First-principles data

compound, symmetry, method, result
MgAl₅, #187, r2SCAN meta-GGA, Mg-site Vzz 0.26 ×10²¹ V/m²; magnesium electric field gradient (EFG) asymmetry parameter 0.00; unsigned quadrupole coupling constant (QCC) of Mg 1.25 MHz; highest-frequency Mg NQR line 0.375 MHz
MgMn₂V₄O₁₂, #5, HSE06 hybrid DFT, calculated band gap 2.28 eV
Zr₆Ir₇Al₁₆, #225, r2SCAN meta-GGA, average volume per atom 16.0 Å³/atom
K₂CeBr₄Cl₂, #12, r2SCAN+rVV10, Br-site Vzz 5.09 ×10²¹ V/m²; bromine electric field gradient (EFG) asymmetry parameter 0.65; unsigned quadrupole coupling constant (QCC) of Br 38.0 MHz; highest-frequency Br NQR line 20.3 MHz; Cl-site Vzz 2.11 ×10²¹ V/m²; chlorine electric field gradient (EFG) asymmetry parameter 0.49
LaRh4Ga6, P-6m2, r2SCAN meta-GGA, CIELAB lightness L* 82; a* 0.00; CIE 1976 b* coordinate 7; metric chroma C*ab 7
SrCuAg, P-6m2, r2SCAN meta-GGA, electronic DOS at the Fermi energy 0.36 per eV per atom
Cs₂NaGdP₂, #72, r2SCAN+rVV10, net spin moment 1.17 μ_B/atom
ScIrIn, #189, r2SCAN meta-GGA, bulk modulus 135 GPa
Sr₃W₂N₆, #139, r2SCAN meta-GGA, average Sr Bader charge 1.52 e; average W Bader charge 2.41 e; average N Bader charge -1.56 e
BaAg₂RuBr₈, #2, HSE06 hybrid DFT, calculated direct band gap 1.14 eV
Ti2Pd3Cu, P4mm, r2SCAN meta-GGA, Cu-site Vzz -2.22 ×10²¹ V/m²; copper electric field gradient (EFG) asymmetry parameter 0.00; unsigned quadrupole coupling constant (QCC) of Cu 11.8 MHz; highest-frequency Cu NQR line 5.91 MHz
BaIr₄Se₈, #12, r2SCAN meta-GGA, Ba 5p orbital occupancy per atom 6.0; centroid of the occupied Ba 5p PDOS (E_VBM = 0) -13.76 eV; Ir 5d orbital occupancy per atom 7.7; centroid of the occupied Ir 5d PDOS (E_VBM = 0) -2.68 eV; Se 4p orbital occupancy per atom 4.4; centroid of the occupied Se 4p PDOS (E_VBM = 0) -3.66 eV
Bi₃SbSe₃, #11, r2SCAN+rVV10, elastic stiffness C44 10.1 GPa; elastic stiffness C55 5.7 GPa; elastic stiffness C66 31.9 GPa; elastic stiffness C15 6.0 GPa; elastic stiffness C25 2.0 GPa; elastic stiffness C35 4.1 GPa
Th₇Te₁₂, #174, r2SCAN+rVV10, E_form -1.46 eV atom⁻¹
Y₆PtCu₅, #65, r2SCAN meta-GGA, interband contribution to ε2 at 0.5 eV 67; interband contribution to ε2 at 0.75 eV 44; interband contribution to ε2 at 1 eV 27; interband contribution to ε2 at 1.25 eV 15; interband contribution to ε2 at 1.5 eV 8.6; interband contribution to ε2 at 2 eV 5.8
Zn₃MnCr₈Te₁₆, #160, r2SCAN+rVV10, Zn 3d orbital occupancy per atom 10; Zn 3d-band center vs. EF (occupied states) -7.77 eV; Mn 3d orbital occupancy per atom 5.4; Mn 3d-band center vs. EF (occupied states) -3.97 eV; Cr 3d orbital occupancy per atom 4.8; Cr 3d-band center vs. EF (occupied states) -2.63 eV
MnPt₄, #87, r2SCAN meta-GGA, logarithmic derivative of the magnetic moment with respect to volume 0.42; bulk modulus under hydrostatic loading 226 GPa
Y₇PtS₅, #63, r2SCAN meta-GGA, density of states at the Fermi level with spin-orbit coupling 0.44 per eV per atom; cohesive energy with SOC 5.70 eV atom⁻¹
RbAgMoBr₆, #15, r2SCAN+U+rVV10, energy above the convex hull 73 meV/atom; volumetric mass density 4.12 g/cm3
MgPdPtAl, #216, r2SCAN meta-GGA, real part of the dielectric function at 633 nm -9.1; imaginary part of the dielectric function at 633 nm 5.6
Ca₈NiAu₂, #12, r2SCAN meta-GGA, calculated band gap 0.00 eV
Sc₄AgZn₂Ga, #166, r2SCAN meta-GGA, unscreened intraband plasma energy 3.77 eV; lowest of the three principal unscreened plasma energies 3.62 eV; lowest volume plasmon energy Ep 13.00 eV; solar energy absorption of an opaque layer 48 %; visible light transmittance of a 10 nm film 29 %; spectral width of the indefinite-permittivity range 0.00 eV
Mg₄PtSn, #15, r2SCAN meta-GGA, ratio of absorption cross-section to particle volume for a small sphere suspended in water at wavelengths of 400 to 700 nm 14 μm²/μm³; ratio of absorption cross-section to particle volume for a small sphere suspended in water at wavelengths of 700 to 1350 nm 4.2 μm²/μm³
SrAu₉In₂, #166, r2SCAN meta-GGA, Au 5d orbital occupancy per atom 9.7; Au 5d-band center vs. EF (occupied states) -4.59 eV; In 5s orbital occupancy per atom 1.5; In 5s-band center vs. EF (occupied states) -4.76 eV; In 5p orbital occupancy per atom 2.1; In 5p-band center vs. EF (occupied states) -3.59 eV
NbVMoO6, C2/c, r2SCAN+U, energy separation between the spin-up and spin-down valence band maxima 2.04 eV; E_CBM(opposite spin) − E_CBM 1.05 eV
BaIn4Sn2, Cmmm, r2SCAN meta-GGA, Sn 5s orbital occupancy per atom 1.5; Sn 5s-band center vs. EF (occupied states) -7.20 eV; Sn 5p orbital occupancy per atom 2.9; Sn 5p-band center vs. EF (occupied states) -2.72 eV
Cs4UNp3Se8, R-3m, r2SCAN+rVV10, local magnetic moment on U 2.62 Bohr magnetons; local magnetic moment on Np 3.77 Bohr magnetons
TlAgHfS₃, #11, r2SCAN shifted to the HSE06 gap, calculated blueshift of the absorption onset from the bandgap 0.37 eV; photon energy hν at the 10 per micron onset of direct absorption 3.07 eV; direct contribution to the absorption coefficient at 589 nm 0.045 per μm; ideal solar conversion efficiency of a 0.5 micron thick PV cell without phonon-assisted absorption 13.4 %
SrNiCu3, Cmcm, r2SCAN meta-GGA, Ni 3d orbital occupancy per atom 9.0; Ni 3d-band center vs. EF (occupied states) -1.56 eV; Cu 3d orbital occupancy per atom 9.8; Cu 3d-band center vs. EF (occupied states) -2.99 eV
Ba₃La₂Cr₂Ti₃O₁₅, #65, r2SCAN+U, E_form -3.31 eV atom⁻¹
Rb2LiVCl6, C2/m, r2SCAN+U+rVV10 shifted to the HSE06 gap, "refractive index at 589 nm for light polarized at 22° to a 1.76; n(589 nm, E nearly ⊥ ac) 1.77; principal index of refraction at λ = 589 nm with vibration direction 21° from c 1.78"
NaIn₄I₅, #87, r2SCAN+rVV10, average Bader volume per Na atom 10.5 Å³; average Bader volume per In atom 32.3 Å³; average Bader volume per I atom 50.5 Å³